First-principles data

At the r2SCAN+rVV10 level, Ti₂Te₃ (R-3, #148) shows a net spin moment (with spin-orbit coupling) of 0.86 μB per formula unit. At the r²SCAN level, Sc₄Ru₅In (P4/mmm, #123) shows a volume of 16 Å³ per atom. According to r2SCAN+rVV10, K₃Tl₄AgCl₈ (R-3m, #166) has an energy above hull of 43 meV/atom, a cohesive energy of 3.12 eV/atom, a density of 4.64 g/cm³ and a formation energy with spin-orbit coupling of -1.464 eV/atom. At the r2SCAN+rVV10 level, C₁₀H₅F₅Fe (P2₁/m, #11) shows an electron density of states mass of 9.3 m_e, an effective density of conduction states at 300 K of 7.1e+20 per cm³, a distance to the next conduction band of 0.00 eV, a hole density of states mass of 40 m_e, an effective density of valence states at 300 K of 6.3e+21 per cm³ and a distance to the next valence band of 0.00 eV. At the r²SCAN level, AuInAl (P4/nmm, #129) shows a resistivity times mean free path along worst axis of 13.4 ×10⁻¹⁶ Ω m². At the r2SCAN shifted to the HSE06 gap level, LaNdS₂F₂ (P4mm, #99) shows a refractive index at long wavelengths of 2.29, an electronic permittivity of 5.26, a refractive index at 589 nm of 2.40, a birefringence at long wavelengths of 0.151, a birefringence at 589 nm of 0.196 and an onset of direct absorption at 1 per μm of 2.90 eV. At the r²SCAN level, ZrTaAs (I4/mmm, #139) shows a resistivity times mean free path along worst axis of 20.4 ×10⁻¹⁶ Ω m². At the r²SCAN level, ZnCrTiS₄ (Imma, #74) shows a volume of 18 Å³ per atom. According to r²SCAN, YSc₂Zn₂ (Cmcm, #63) has a nearest neighbours (Sc–Zn) of 2.87 Å and a nearest neighbours (Y–Zn) of 3.00 Å. At the r2SCAN + SOC level, NbFe5 (F-43m) shows a spin magnetisation of 1.74 T. According to HSE06, Na3Pu3TaS8 (R-3m) has a calculated band gap of 0.3 eV. At the r²SCAN level, Hf₂Ti₃TaN₆ (C2/m, #12) shows a volume of 10 Å³ per atom.